DFT results

crystal	symmetry	system	functional	remark	result
AlMeCl2 adsorbed on Si(100)-(2×1), with one H on each dimer atom	-	adsorbed as the whole molecule, 0.85 per square nanometre	rev-vdW-DF2//r²SCAN+rVV10	not checked against measurements; counts from the monomer, though the vapour can be largely dimers	adsorbate binding energy E_b (more negative = stronger binding) -0.63 eV
rhombohedral Ta6Zn7	R-3m	-	r²SCAN+rVV10//rev-vdW-DF2	not checked against measurements	formation energy from the elements -0.16 eV atom⁻¹
*CHC(O)CHO + *O → *CHC(O)CO + *OH on Cu(111)	-	-	r²SCAN+rVV10//rev-vdW-DF2	the same calculation in rev-vdW-DF2 missed its lab check	activation energy E_a (reference: reactants adsorbed separately) 0.96 eV
gas-phase dissociative electron attachment e⁻ + Zr(NMe2)(OH)2 → Zr(OH)2⁻ + NMe2	-	-	r²SCAN-D4//ωB97X-D3(BJ)	not checked against measurements	0 K thermochemical limit for the reaction 3.46 eV